Calculated properties

8-formula-unit BaTiO3 perovskite supercell with 2 Na substituted for Ba and 2 Ta for Ti, Cm structure, one quasi-random supercell, no external stress, pseudo-cubic axes a, b, c from shortest to longest / PBEsol (remark: not checked against measurements) / lattice constant a: 3.971 Å / lattice constant b: 3.971 Å / lattice constant c: 4.011 Å / volume per formula unit: 63.25 Å³ / mean bond angle at the anions that join octahedra: 173.4 degrees / largest deviation of a cell angle from 90°: 0.2 degrees
TiSi2 (space group #63), Li interstitial / r²SCAN / Bader charge of Li: 0.76 e / magnetic moment of Li: 0 μB / relaxation volume: 12.2 Å³ / shortest Li-Si distance: 2.08 Å
amorphous mixed oxide of indium, gallium and zinc in the atomic proportions 1:3:2, Zn atom (bonded to 4 O; 3.98 Å from the defect) at an O vacancy with one H 2.1 Å away (charge -1; as H on metal; the missing O was bonded to 1 In, 1 Ga and 1 Zn; the metals nearest to the vacant site are Zn at 1.5 Å, Ga at 1.6 Å, In at 2.4 Å, Ga at 3.1 Å and Zn at 3.3 Å) / r²SCAN (remark: not checked against measurements; a learned potential made the glass; the structure isn't a minimum in HSE06; metals trap two of the electrons, and in HSE06 such forms are almost never as stable as charge +1; without the cell's charged background, about 0.2 eV higher per unit of positive charge; with the core hole its sign may differ) / initial-state Zn 1s binding-energy shift (relative to its element's mean in the defect-free film): -0.15 eV / initial-state Zn 1s binding-energy shift (relative to the same atom without the defect): 0.14 eV
GaF3(01-12) at its sixfold site, reaction GaBr* + 2 F* → Ga vacancy + GaF2Br(g) at a top Ga atom (originally bonded to 6 F), 2.01 nm² cell / rev-vdW-DF2//r2SCAN+rVV10 (remark: not checked against measurements) / desorption energy of the etch product: 3.42 eV
the aqueous cleavage of the Ga-Sb bond of GaCl2(H2O)-SbH2 (a cluster model of GaSb) by acid hydrolysis with H3O⁺, 3 further explicit waters, etchant at 1 mol/L, hydrolysis / ωB97M-V/SMD//B3LYP-D4 (remark: this method missed its lab check; the vibrations don't confirm a saddle; includes the metal's uptake of water; the metal may hold too few waters) / Gibbs energy of the second transition state relative to the separated reactants (Ga-Sb breaks, 25 °C): 45.1 kJ/mol
diffusion of the O self-interstitial along the Σ13 (510)[001] symmetric tilt grain boundary in rock-salt MgO, charge 0 / PBEsol (remark: the same calculation in r2SCAN missed its lab check) / migration barrier (along [1-50]): 2.50 eV
amorphous InZnO_x (In/Zn = 1/2), O atom (of a hydroxyl; neighbours In at 2.17 Å (which has 6 O), In at 2.18 Å (6 O), Zn at 2.19 Å (4 O); H at 0.970 Å; 0.97 Å from the defect) at an O vacancy holding two H (charge +2; as one H on metal and a hydroxyl; the missing O was bonded to 1 In and 3 Zn; nearest metals Zn at 1.7 Å, In at 1.9 Å, Zn at 2.2 Å, Zn at 2.7 Å and In at 3.3 Å) / LAK ΔSCF on r2SCAN geometries (remark: a learned potential made the glass; without the cell's charged background, about 0.2 eV higher per unit of positive charge) / core-level O 1s binding-energy shift (relative to its element's mean in the defect-free film): 2.12 eV
α-cristobalite SiO2(101) surface with 4.9 single silanol groups per nm², Si atom (in C4H11O2Si; bonded to H and 2 O, and to O of the surface) of the adsorbed product of the step O-Si(OEt)3* → O-SiH(OEt)2* + MeCH=O (earlier: Si(OEt)4 binds at O-H and loses OEt as EtOH), θ = 0.61 nm⁻² / PBEsol ΔSCF on r2SCAN+rVV10 geometries (remark: its lab check passed, but had no case like this; the product may have lower forms) / core-level Si 2p3/2 binding energy (from the vacuum level of the adsorbate-free surface, calibrated to one measured line): 108.06 eV / core-level Si 2p3/2 binding-energy shift (relative to the substrate's own line): -0.34 eV
bare β-Si3N4(0001), surface Si atom (bonded to 3 N, and to N of the adsorbate; 0.4 Å below the adsorbate-free surface's top heavy atom) beside intact adsorbed N2, coverage 0.67 per nm² / HSE06 ΔSCF on r2SCAN+rVV10 geometries (remark: its lab check passed, but had no case like this; the surface is metastable, as it has a lower form) / core-level Si 2p3/2 binding energy (from the vacuum level of the adsorbate-free surface, calibrated to one measured line): 107.62 eV / core-level Si 2p3/2 binding-energy shift (relative to the substrate's own line): 0.81 eV
anatase TiO2 (space group #141), Ti-site Cr, charge -1, spin 3/2, about D2d symmetry, nucleus: Ti with 6 O at 1.90 to 2.01 Å, 3.01 Å from the atom with the most spin, mean of 4 alike / HSE06 (remark: hardly checked against measurements for such a metal) / principal ⁴⁷Ti hyperfine value (smallest in size): -0.77 MHz / principal ⁴⁷Ti hyperfine value (middle in size): -1.00 MHz / principal ⁴⁷Ti hyperfine value (largest in size): -1.43 MHz / core-polarization part of the isotropic ⁴⁷Ti hyperfine coupling: 0.14 MHz
amorphous InGaO_x (In/Ga = 3/1), In atom (neighbours O at 2.07, 2.09, 2.11 and 2.12 Å; nearest metal In at 3.11 Å; 2.48 Å from the defect) at an O vacancy (charge +2; the missing O was bonded to 3 In; nearest metals In at 2.5 Å, In at 2.6 Å, In at 2.9 Å, Ga at 3.1 Å and In at 3.2 Å) / r²SCAN (remark: not checked against measurements; a learned potential made the glass; includes a lasting rearrangement of the glass; without the cell's charged background, about 0.2 eV higher per unit of positive charge; with the core hole its sign may differ) / initial-state In 1s binding-energy shift (relative to its element's mean in the defect-free film): 0.80 eV / initial-state In 1s binding-energy shift (relative to the same atom without the defect): 0.52 eV
α-quartz GeO2 (space group #152), Ge-site Y next to Ge-site Al, charge -1, spin 1/2, about C1 symmetry, nucleus: Al with 4 O at 1.72 to 1.81 Å, part of the defect, 1.81 Å from the atom with the most spin / HSE06 (remark: the isotropic part lacks core polarization) / principal ²⁷Al hyperfine value (smallest in size): -25.7 MHz / principal ²⁷Al hyperfine value (middle in size): -29.4 MHz / principal ²⁷Al hyperfine value (largest in size): -30.0 MHz
amorphous mixed oxide of indium, gallium and zinc in the atomic proportions 3:2:1, O atom (bonded to 3 In and 1 Ga at 1.97 to 2.15 Å), pristine, quenched model 3 / r2SCAN with semicore states (remark: such values missed their lab check; a learned potential made the glass; the sign means little, as η is near 1) / quadrupole coupling C_Q of ¹⁷O: 0.74 MHz
Al2O3/Si(001), O atom (bonded to 3 Al at 1.70 to 1.95 Å; 3.8 Å from the defect's centre; 2.8 Å into the amorphous Al2O3 from the interface) at interstitial H (charge -1; 0.9 Å into the Si from the interface) in a stack / HSE06 ΔSCF (remark: atoms' shifts narrowly missed their lab check; one small model of the interface) / core-level O 1s binding-energy shift (relative to the mean line inside the amorphous Al2O3 without the defect): -0.45 eV
ZB GaAs, As-site S next to As-site O, charge +1, spin 1/2, about Cs symmetry, nucleus: As with 4 Ga at 2.45 to 2.46 Å, 6.23 Å from the atom with the most spin, mean of 2 alike / HSE06 (remark: this charge is never the stable one; the isotropic part lacks core polarization; in a test radical the isotropic part was over 25% off the all-electron value) / isotropic ⁷⁵As hyperfine coupling a: 38.2 MHz / axial ⁷⁵As hyperfine coupling b (A∥ = a + 2b): 6.05 MHz
gaseous GaH3(NMe3), name: trihydrido(trimethylamine)gallium / G0W0@ωB97X-D3(BJ)//ωB97X-D3(BJ) (remark: not checked against measurements) / binding energy of occupied level 8 (counted from the highest, with levels of like energy grouped): 17.6 eV / binding energy of occupied level 9 (counted from the highest, with levels of like energy grouped): 20.8 eV / binding energy of occupied level 10 (counted from the highest, with levels of like energy grouped): 24.0 eV / binding energy of occupied level 11 (counted from the highest, with levels of like energy grouped): 24.6 eV / binding energy of occupied level 12 (counted from the highest, with levels of like energy grouped): 24.6 eV / binding energy of occupied level 13 (counted from the highest, with levels of like energy grouped): 29.8 eV
CaF2 (space group Fm-3m), interstitial H, charge -1, Oh symmetry, local vibrational mode: the only one, 3-fold degenerate / r²SCAN / share of the mode's kinetic energy (on the defect's H): 0.95
*AlF2I → *AlFI + *F on Ni2Al3(10-11) (Al-terminated) / rev-vdW-DF2 (remark: this method puts whole depositions too far uphill) / reaction energy (each species adsorbed separately): 0.32 eV
hexagonal GaN, F interstitial next to Ga-site Al, charge 0, spin 1/2, about Cs symmetry, nucleus: F with 1 Al at 1.72 Å, part of the defect, 2.1 Å from the atom with the most spin / r2SCAN on HSE06 geometries (remark: this charge is never the stable one) / net spin on the atom (in its Voronoi cell): 0.081 electrons
interstitial B at the coincidence interface of IrAl(110) with Ta-terminated WC-type TaN(0001), Γ = 1/1.14 atoms/nm², 9:16 interface supercell, twisted by 5.9°, TaN lattice strained -0.4% and -4.2% / PBEsol (remark: the same calculation in r2SCAN missed its lab check; an idealized interface, with no sites tried inside the TaN; the conductor would break within itself first) / Rice-Wang change in the work of separation per solute atom (negative if embrittling) (solute on the TaN fracture surface): 0.54 eV
HfZrO4 (space group #7), N interstitial, spin-polarized, total moment 0 μB at charge state +3 and 1 μB at charge state +2, not the lowest-energy structure but a metastable one at charge state +2 / HSE06 (remark: one vibration describes it poorly; such values missed their lab check) / Huang Rhys factor (charge +3, from the geometry of charge +2): 34 / effective phonon energy (charge +3, along the +3/+2 configuration coordinate): 54 meV / effective phonon energy (charge +2, along the +3/+2 configuration coordinate): 38 meV
Cu2Al3 (space group #164), unsupported nanowire of diameter 0.61 nm with its axis along [0001], made, wire stoichiometry Al6Cu4, 10 atoms in the 1D unit cell / r²SCAN (remark: this method missed its lab check on elements' work functions; partly reconstructed from the ideal cut; counted from a Fermi level inside its gap) / work function: 4.28 eV
monoclinic HfO2, Hf-site Sr next to Hf-site Si, charge -1, spin 1/2, about C1 symmetry, nucleus: Si with 5 O at 1.67 to 1.84 Å, part of the defect, 3.0 Å from the atom with the most spin / r2SCAN on HSE06 geometries (remark: this charge is never the stable one; the isotropic part lacks core polarization) / isotropic ²⁹Si hyperfine coupling a: 20.1 MHz / axial ²⁹Si hyperfine coupling b (A∥ = a + 2b): -0.39 MHz
clean bixbyite Y2O3(111) with 1.5 O/nm² exchanged for S, reaction O(surface) + 1/2 S2(g) → S(surface) + 1/2 O2(g), 1.94 nm² surface cell / HSE06//r2SCAN+rVV10 (remark: not checked against measurements) / mean reaction energy (from zero up to this coverage): 1.35 eV